Simulation summary

With r²SCAN+U, we obtain for Li2NiTcO4 (lithium nickel technetium oxide) [P2/c, no. 13] a magnetization M of 0.0 μB/atom.
Calculations on intermetallic V2ReRu9 [R3m, no. 160] with r²SCAN yield a magnetization M of 0.0 μB/atom.